Computed values

NiCoFe (P3m1), +3% uniaxial strain parallel to [0001] by MEAM (force field) -> volume 11.5 Å³/atom
CdSiCS (P3m1) by GGA-PBEsol -> hole mass (harmonic mean over directions) 0.431 m_e
YLaO3 (P3m1), biaxial ε∥ = +1%, (0001) plane by PET-MAD-S 1.6 (machine-learned potential) -> energy relative to the unstrained cell 2.251 meV/atom, mean in-plane stress, positive in tension 2.355 GPa
Hg2SeTe (P3m1) by MACE-MPA-0 (machine-learned potential) -> bulk modulus 37 GPa
VZr11O24 (Pmm2), biaxial ε∥ = +3%, (001) plane by GGA-PBE -> longest distance from O to its first shell of neighbours 2.742 Å, strain normal to the (001) plane -1.800 %
MoWN3F3 (Cm) by GGA-PBE -> volume 15.9 Å³/atom
Sr2Hf2O5Te (I422), at 6 GPa by GGA-PBEsol -> volume 15.6 Å³/atom
In4Ga3PAs6 (R3m), -1.5% uniaxial strain along [0001], other dimensions held by GGA-PBE -> mean distance to the nearest neighbour 2.532 Å, shortest distance from In to its first shell of neighbours 2.555 Å, longest distance from In to its first shell of neighbours 2.652 Å
AlGaN2 (P3m1), biaxial ε∥ = -2%, (0001) plane by PBE+D3 -> volume 10.7 Å³/atom
Ru4CoNiAl6 (Cmmm) by GGA-PBEsol -> volume 12.7 Å³/atom
NbAlSr2O6 (P4/mmm) by MACE-MPA-0 (machine-learned potential) -> lowest optical phonon at the zone centre (negative if imaginary) 24.44 cm⁻¹
TaWNb2O8 (Pmmm) by LDA (VWN) -> density of states within about 0.4 eV of the Fermi level 0.448 states/eV per atom